Computed values

At the r2SCAN level, the neutral O self-interstitial in B₂Cu₂O₆Sr (I4/mcm) (calculated in a cell of 44 atoms) (remark: not the ground state; doubtful: the moment doesn't fit the electron count, so bands are partly filled on this k-mesh) shows a calculated occupied-unoccupied gap of 0.000 eV.

At the r2SCAN level, Li₂MgO₄Ru (P2/m) shows a length of lattice vector a of 5.047 angstrom, a lattice constant b of 3.040 angstrom and a c-axis length of 5.076 angstrom.

According to PBEsol, Cr₂MnO₈W (Cmmm) has a net spin moment of 0.71 μ_B/atom.

According to optB88-vdW, a (110) film of Hf2RhZn (about 9 Å thick, with Ir for the outermost Rh) has a density of states within about 0.2 eV of the Fermi energy of 0.774 states/eV per atom.